AgMnPdO₄ [Imma, #74]
functional: r²SCAN+U
electron density of states mass: 0.67 m_e
effective density of conduction states at 300 K: 1.4e+19 per cm³
distance to the next conduction band of its spin: 0.63 eV
hole mass: 1.9 m_e
hole density of states mass: 2.8 m_e
effective density of valence states at 300 K: 1.2e+20 per cm³

Mg₂RhAg [P4/mmm, #123]
functional: r2SCAN meta-GGA
interband ε2 (0.5 eV): 36
interband ε2 (0.75 eV): 33
interband ε2 (1 eV): 22
interband ε2 (1.25 eV): 18
interband ε2 (1.5 eV): 16
interband ε2 (2 eV): 12